Task: estimate the MACE-MPA-0 (machine-learned potential) result for Pt₅W in P4/mmm (at 10 GPa).
Answer: volume per atom 15 Å3/atom